Simulation summary

RPBE//rev-vdW-DF2 predicts that a layer of adsorbed CHC on the Al-terminated γ-TiAl(110) slab (lateral cell area: 1.37 nm²) (remark: not checked against measurements; the surface itself rearranges; at best metastable in rev-vdW-DF2) has a mean reaction energy per adsorbate for forming the adlayer from CH$_4$(g) and H$_2$(g), at 11.7 nm⁻² of 3.81 eV.
r2SCAN with HSE06 band edges predicts that Ni$_\text{i}$ in tetraboron carbide (space group Cm) (growth conditions chosen to minimise the dopant's formation energy, Ni chemical potential -0.37 eV referenced to the element) (remark: a lower state may be missing; the defect may not keep this charge in a larger cell; an unsure finite-size correction; not checked against measurements) has a ΔE$_f$(q = +3) with the Fermi energy at the VBM of 2.42 eV and a ΔE$_f$(q = -4) with the Fermi energy at the VBM of 19.08 eV.
HSE06-D3//r2SCAN+rVV10 predicts that H$_2$S on hydroxylated bixbyite In$_2$O$_3$(111) with 3.4 bridging OH per nm² (molecular adsorption, coverage 0.56 nm⁻²) (remark: not checked against measurements; at best metastable, as a reacted form is lower in r2SCAN+rVV10) has an E$_{slab}$+ads − E$_{slab}$ − E$_{ads}$,free of -0.66 eV.
RPBE//rev-vdW-DF2 gives the reaction cymene* + O* → cyclo[C(CH(CH2)(CH3))CHCHC(CH3)CHCH]* + OH* on Ru(10-15) (cymene: p-cymene) (remark: not checked against measurements) a reaction energy with each species adsorbed separately of -0.08 eV.
r2SCAN+rVV10 gives NH3 adsorbed on bare amorphous Al2O3 (coverage 0.90 per nm², intact) (remark: one small patch, and a learned potential made the glass) an adsorbate charge state from Bader charge analysis (net charge, electron gain negative) of 0.03 e and a vacuum-level change caused by the adsorbate of -1.30 eV.
DFT (r2SCAN) predicts that antimony on a carbon site at a coherent twin boundary (CTB) on (111) in carbon (space group Fd$\bar{3}$m) (q = 0, including its carrier, as in heavily doped material) has a Bader charge on Sb at the site closest to the fault plane of 2.02 e, a nearest-neighbor distance of Sb on the site nearest the fault plane of 1.879 angstrom, a Bader charge of Sb far from the fault of 2.04 e, a nearest-neighbor distance of Sb far from the fault of 1.875 angstrom and a defect relaxation volume away from the fault, in the bulk-like region of 18.1 Å³.
RPBE//r2SCAN+rVV10 gives the etch step *MoF4 + *F → MoF5(g) (the Mo is an adatom, and takes F from the terrace) on Mo(110) bearing 0.9 terrace F per nm² (A = 1.12 nm² per surface cell) (remark: not checked against measurements) an E$_a$ of 1.09 eV and a reverse reaction barrier with the products still adsorbed of -0.01 eV.
ωB97M-V//r2SCAN+rVV10 predicts that the reaction Hf* + F* + SiBr4(g) → HfBr* + SiFBr3(g) at the added Hf atom (originally bonded to 6 F) on HfF4(100) with one added HfF4 unit (1.52 nm² cell) (remark: not checked against measurements) has a ΔE$_{uptake}$ of the ligand of -0.28 eV.
DFT (r2SCAN) predicts that the 28 Zn atoms in amorphous indium gallium zinc oxide with an atomic ratio of In:Ga:Zn = 2:1:2 (defect-free, melt-quenched sample 2) (remark: not checked against measurements; a learned potential made the glass) has an initial-state contribution to the zinc 1s binding-energy shift, averaged over the 22 atoms bonded to 4 O and referenced to the average of all zinc atoms of 0.05 eV and an initial-state contribution to the zinc 1s binding-energy shift, averaged over the 6 atoms bonded to 5 O and referenced to the average of all zinc atoms of -0.17 eV.
DD-r2SCAN gives the (Mg$_\text{Si}$–H$_\text{i}$) defect complex in quartz (silicon(IV) oxide) (space group P3$_2$21) (total spin moment of 0 μB in the +1 charge state and 1 μB in the 0 charge state, with a metastable structure in the 0 charge state) (remark: it has rearranged away from the named sites; a lower electronic state was found; one vibration describes it poorly; from an extrapolated curve; such barriers missed their lab check, and real ones can be far lower) a classical e⁻ capture barrier (CCD curve crossing, q$_{initial}$ = +1) of 0.27 eV.
r2SCAN on r2SCAN+rVV10 geometries predicts that the reaction Ti-O + HF → Ti-F + H-O of one molecule with one Ti-O bond in TiO$_2$ (amorphous) (attack on Ti bonded to 5 O, cleaving one 1.79 Å bond to O that bridges 2 Ti at 138°, site chosen for low product energy) (remark: not checked against measurements; a learned potential made the glass; other bonds change too; the search is unsure in glasses with a metal) has an E(pre-reaction complex) − E(empty glass) − E(free molecule) of -0.17 eV.
hybrid DFT (HSE06) predicts that an Ga3≡N• dangling bond near the Si$_3$N$_4$/polar GaN interfaces (in the GaN, 1.0 Å away from interface 2 with Si$_3$N$_4$, nitrogen face (000$\bar{1}$)) (remark: one site in one model; shallow levels aren't counted; the defect moves or rebonds away from this site) has an equilibrium charge state with E$_F$ = E$_{VBM}$ of GaN of 1 e and a stable defect charge state at E$_F$ = E$_C$ of GaN of -1 e.